Computed values

r2SCAN gives PbGd3N (Pm-3m) a shear modulus G of 51.4 GPa and an elastic modulus of 129 GPa.
r2SCAN gives NiCoV (Imm2) (spin-unpolarized) a shear modulus G of 68 GPa and an elastic modulus of 186 GPa.
r2SCAN+rVV10 gives Cd3Lu2S6 (C2/m) a shear modulus G of 32 GPa and an elastic modulus of 81 GPa.
r2SCAN predicts that Ir2Ni2MoW (Pmma) has a shear modulus G of 123 GPa and an elastic modulus of 327 GPa.
PBE predicts that CoTaB2 (Pnma) has a shear modulus G of 202.6 GPa and an elastic modulus of 495 GPa.
PBE gives HfMoSi (Pnma) (no spin) a shear modulus G of 104 GPa and an elastic modulus of 263 GPa.
r2SCAN predicts that Be4Zr3Te (P-6m2) has a shear modulus G of 84.8 GPa and an elastic modulus of 204 GPa.
r2SCAN+rVV10 predicts that Bi2AuCs5 (I4/mcm) has a shear modulus G of 5 GPa and an elastic modulus of 14 GPa.